Calculated properties

[HSE06 hybrid DFT] CaTi2WO8 in C2/m, (010) surface, 9.6 Å film: computed band gap Eg = 3.24 eV
[HISS] Ge8S3Se3Te2 in Cm: computed largest energy gap near the Fermi level = 1.405 eV, computed HOMO-LUMO energy gap ΔEHL = 1.405 eV
[PET-MAD-S 1.6 (machine-learned potential)] Rb2WClBr5 in I4mm: formation energy from the elements = -1.36 eV per atom
[r2SCAN meta-GGA] TaFe in Pm-3m, vanadium substitutional on Ta, 1 out of 16 (remark: doubtful): a = 3.055 Å, ⟨d⟩ from the doped site to its 8 NNs = 2.599 Å, volume change per atom = -0.663 %
[vdW-DF-cx] Pb2ZnO2Cl2 in C2/m, 2D form, 1 monolayer (remark: doubtful: it includes the strain energy of another functional's geometry): formation energy from the elements = -1.35 eV per atom
[r2SCAN meta-GGA] Pd2PtF9 in P321 (remark: doubtful: it includes the strain energy of another functional's geometry): energy of mixing ΔE_mix (reference states: PdF3 and PtF3, both in space group P321) = -39.26 meV per atom
[optB88-vdW] L12 TaCo3 in Pm-3m, (311) surface, 6.5 Å film: work function Φ = 4.32 eV
[HSE06+D3(BJ)] NbV2Sn2S10 in P-3m1, Hf substitutional on Sn (Hf_Sn), 1 out of 6: density of electronic states g(E) within roughly 0.4 eV on either side of the Fermi level = 0.178 states/eV per atom, spin polarisation in the vicinity of the Fermi level = 56.93 %, net magnetic moment of the simulation cell (spin only) = 7.323 μ_B, largest single-site spin moment (m_max) = 1.160 μ_B
[vdW-DF3-opt2] BaSbAsP in C2: density of electronic states g(E) within roughly 0.4 eV on either side of the Fermi level = 0.161 states/eV per atom, energy of mixing ΔE_mix (reference states: BaSbAs2 and BaSbP2, both in space group C2/m) = 10.11 meV per atom
[MS-PBEl] ZrNiB4 in Cmmm, Co substitutional on Ni (Co_Ni), 1 out of 4 (remark: doubtful: it includes the strain energy of another functional's geometry): substitution energy = -0.37 eV
[PET-OMat-S (machine-learned potential)] Mn3Fe8Si5 in Pm-3m, neutral vacant Si site (Va_Si) (site 2 of 3), 32-atom simulation cell, with respect to the elemental phases: E_form = 3.96 eV
[HSE06 hybrid DFT] VIrCoAl(110) surface in F-43m, 4.2 Å thick film (remark: doubtful): work function Φ = 4.67 eV